Within LDA, monoclinic ordered Sn$_{0.4}$Si$_{0.6}$ [Cm, #8] (remark: doubtful) is found to have a near-Fermi-level density of states (DOS, window half-width ≈ 0.2 eV) of 0.065 states/eV per atom.

Within PET-OMat-S (machine-learned potential), Y4MnFeZn2C2 [I4/mmm] is found to have a mean atomic volume of 18.2 Å3/atom.

monoclinic Al$_{2}$BiSbTe$_{4}$ [P2/m, #10] was studied in BEEF-vdW, where its E$_{form}$ equals -0.06 eV atom⁻¹.

Within HSE12, monoclinic GaAlS$_{2}$Se [Cm, #8] ((100)-plane biaxial strain: +1%, cell clamped out of plane) is found to have a computed direct band gap of 3.426 eV, a strain energy of 1.302 meV per atom and a mean in-plane stress σ$_{∥}$ (positive = tensile) of 0.878 GPa.

Within HSE06, cubic AgZnGe [F$\bar{4}$3m, #216] is found to have a computed band gap of 0.00 eV.

monoclinic CuCdAlTe$_{3}$ [Cm, #8] was studied in HISS, where its mean atomic volume equals 29.7 Å3/atom.

Within AM05+U, tetragonal LiGdPtGe$_{2}$ [I$\bar{4}$m2, #119] is found to have a magnetic moment of 1.43 μB/atom.

Within LDA, tetragonal CoMn [P4/mmm, #123] is found to have a magnetic moment of 0.25 μB/atom.